Simulation summary

Mo(C$_{6}$H$_{6}$)$_{2}$ adsorbed on the Mo(321) surface was studied in detailed balance with unit sticking on RPBE//rev-vdW-DF2 (remark: the same calculation in rev-vdW-DF2 missed its lab check on binding energies), where its common logarithm of the desorption rate coefficient k$_{des}$ in s⁻¹ at 200 °C equals -6.6, its common logarithm of the desorption rate coefficient k$_{des}$ in s⁻¹ at 300 °C equals -2.5 and its common logarithm of the desorption rate coefficient k$_{des}$ in s⁻¹ at 400 °C equals 0.3. Within detailed balance with unit sticking on optB88-vdW//rev-vdW-DF2, WO$_{2}$F adsorbed on the W(110) surface (remark: the same calculation in rev-vdW-DF2 missed its lab check on binding energies) is found to have a common logarithm of the desorption rate coefficient k$_{des}$ in s⁻¹ at 200 °C of -35.7, a common logarithm of the desorption rate coefficient k$_{des}$ in s⁻¹ at 300 °C of -26.2 and a common logarithm of the desorption rate coefficient k$_{des}$ in s⁻¹ at 400 °C of -19.6. the CH$_{2}$CH$_{2}$CH$_{2}$CHCH ring adsorbed on Ru(0001) was studied in detailed balance with unit sticking on r2SCAN+rVV10//rev-vdW-DF2 (remark: the same calculation in rev-vdW-DF2 missed its lab check on binding energies), where its common logarithm of the desorption rate coefficient k$_{des}$ in s⁻¹ at 200 °C equals -2.0, its common logarithm of the desorption rate coefficient k$_{des}$ in s⁻¹ at 300 °C equals 1.4 and its common logarithm of the desorption rate coefficient k$_{des}$ in s⁻¹ at 400 °C equals 3.8. Within detailed balance with unit sticking on r2SCAN+rVV10//rev-vdW-DF2, adsorbed CH$_{3}$F on Si-terminated tetragonal MoSi$_{2}$(112) (remark: the same calculation in rev-vdW-DF2 missed its lab check on binding energies) is found to have a common logarithm of the desorption rate coefficient k$_{des}$ in s⁻¹ at 200 °C of 11.9, a common logarithm of the desorption rate coefficient k$_{des}$ in s⁻¹ at 300 °C of 12.1 and a common logarithm of the desorption rate coefficient k$_{des}$ in s⁻¹ at 400 °C of 12.3. Within detailed balance with unit sticking on r2SCAN+rVV10//rev-vdW-DF2, C2H2 adsorbed on Ni/Si-terminated NiSi(111) (remark: the same calculation in rev-vdW-DF2 missed its lab check on binding energies) is found to have a common logarithm of the desorption rate coefficient k$_{des}$ in s⁻¹ at 200 °C of -15.7, a common logarithm of the desorption rate coefficient k$_{des}$ in s⁻¹ at 300 °C of -9.9 and a common logarithm of the desorption rate coefficient k$_{des}$ in s⁻¹ at 400 °C of -5.9. Within detailed balance with unit sticking on r2SCAN+rVV10//rev-vdW-DF2, SiBr$_{2}$I$_{2}$ adspecies on the Si termination of Mo$_{3}$Si(110) (remark: the same calculation in rev-vdW-DF2 missed its lab check on binding energies) is found to have a common logarithm of the desorption rate coefficient k$_{des}$ in s⁻¹ at 200 °C of -5.5, a common logarithm of the desorption rate coefficient k$_{des}$ in s⁻¹ at 300 °C of -1.5 and a common logarithm of the desorption rate coefficient k$_{des}$ in s⁻¹ at 400 °C of 1.2. the CH(CH$_{3}$)CH$_{2}$CH$_{2}$CH$_{2}$CH$_{2}$ ring adsorbed on Rh(211) was studied in detailed balance with unit sticking on r2SCAN+rVV10//rev-vdW-DF2 (remark: the same calculation in rev-vdW-DF2 missed its lab check on binding energies; the slab's lower magnetic state isn't used), where its common logarithm of the desorption rate coefficient k$_{des}$ in s⁻¹ at 200 °C equals 5.2, its common logarithm of the desorption rate coefficient k$_{des}$ in s⁻¹ at 300 °C equals 7.3 and its common logarithm of the desorption rate coefficient k$_{des}$ in s⁻¹ at 400 °C equals 8.6. Within detailed balance with unit sticking on rev-vdW-DF2, CH3NCCH2 adsorbed on Al/Ni-terminated NiAl(110) (remark: this method missed its lab check on binding energies) is found to have a common logarithm of the desorption rate coefficient k$_{des}$ in s⁻¹ at 200 °C of -0.8, a common logarithm of the desorption rate coefficient k$_{des}$ in s⁻¹ at 300 °C of 2.6 and a common logarithm of the desorption rate coefficient k$_{des}$ in s⁻¹ at 400 °C of 5.0. Within detailed balance with unit sticking on rev-vdW-DF2, cyclo[CH2CH2CH2CH2CHCH] adsorbed on Si-terminated tetragonal WSi2(112) (remark: this method missed its lab check on binding energies) is found to have a common logarithm of the desorption rate coefficient k$_{des}$ in s⁻¹ at 200 °C of 4.3, a common logarithm of the desorption rate coefficient k$_{des}$ in s⁻¹ at 300 °C of 6.7 and a common logarithm of the desorption rate coefficient k$_{des}$ in s⁻¹ at 400 °C of 8.3.